Computed values

* surface reaction BF2_ads → BF_ads + F_ads on single-crystal Ir(100): optB88-vdW//rev-vdW-DF2 (remark: not checked against measurements) reaction energy at infinite separation of the adsorbed species 0.31 eV
* gaseous Mo((CH3)3CN)2(NH2NH)Cl: ωB97X-D3(BJ) μ 4.12 D
* amorphous Y2Si2O7, one triplet O2 molecule, at one cell's lowest site, centred 2.4 Å from the nearest atom of the undisturbed glass, closest contact O to Y 2.65 Å, at rest: r²SCAN+rVV10 (remark: a learned potential made the glass; the search can miss sites where the gas takes an electron or reacts) overall charge on the molecule by Bader partitioning -0.07 e, fraction of the free-molecule spin retained on the molecule 0.96, guest molecule bond length 1.225 Å, maximum atomic displacement of the glass 0.24 Å, E_strain (glass) 0.11 eV
* GaN (10-10) facet with one Ga–NH2 bond per top Ga and one N–H bond per top N, reaction N-GaMe2* + NH3 + NH3 → N-GaMe(NH2)* + CH4 + NH3 (co-reactant's ligand exchange; following N-H* + GaMe3 → N-GaMe2* + CH4; the grafted Ga is bonded to one N and one NH2 of the surface), slab area 0.99 nm² per cell: transition-state theory on r²SCAN+rVV10 (remark: this method missed its lab check on barriers; a higher saddle may lie on the way; a lower path may exist) log_10 k(100 °C) for barrier crossing by the adsorbed reactant (k in s⁻¹) -19.0, log_10 k(200 °C) for barrier crossing by the adsorbed reactant (k in s⁻¹) -12.6, log_10 k(300 °C) for barrier crossing by the adsorbed reactant (k in s⁻¹) -8.5, log_10 k(400 °C) for barrier crossing by the adsorbed reactant (k in s⁻¹) -5.6
* alpha-quartz GeO2 (P3121), Cd on Ge's site: DD-RSH-CAM (remark: a charge may not be stable; the host's gap may be too wide) (+/0) defect level above the top of the valence band 4.03 eV, (+/0) defect level below the bottom of the conduction band 4.35 eV, (0/-) defect level above the top of the valence band 4.18 eV, (0/-) defect level below the bottom of the conduction band 4.19 eV
* an O vacancy near the interface of Al2O3 on In-terminated InP(001), 5.8 Å into the amorphous Al2O3 from interface 2, the lower cation-terminated (001) face of InP against Al2O3, at a site bonded to 3 Al: hybrid DFT (HSE06) (remark: one site in one model) net spin magnetic moment in charge state 0 0.00 Bohr magnetons, d_min(Al–Al) across the vacancy, q = 0 2.70 Å
* La2Si2O7 in the amorphous state, one Ne atom, at one cell's bottleneck, in a ring of 3 La, 2 Si and 5 O atoms, centred 1.39 Å from the nearest atom of the undisturbed glass, closest contact Ne to O 2.40 Å: r²SCAN+rVV10 (remark: not checked against measurements; a learned potential made the glass; bonds of the glass change; the energy may include a settling of the glass; the top is approximate, as no saddle converged) percolation barrier for permeation through the glass, measured from the free gas 1.53 eV, ETS − E_min for diffusion (TS: highest point of the easiest path through the glass, min: lowest-energy site) 1.52 eV, permeation-barrier zero-point correction ΔE_ZPE 0.03 eV
* h-BN (P6_3/mmc), Al substitutional on B (AlB), at the measured lattice, charge -1, spin 1/2, about Cs symmetry, nucleus: N with 3 B at 1.43 to 1.49 Å, 1.49 Å from the atom with the most spin, mean of 2 alike: r²SCAN on HSE06 geometries (remark: this charge is never the stable one; in a test radical the isotropic part was over 25% off the all-electron value) ¹⁴N Fermi contact hyperfine constant 12.3 MHz, nitrogen-14 anisotropic hyperfine parameter (A∥ − a)/2 2.15 MHz